Q: What does DFT-PBEsol give for MoCuAl4 [R-3m] (remark: without LO-TO splitting)?
A: The maximum zone-center phonon frequency (no LO-TO splitting) is 352 cm⁻¹.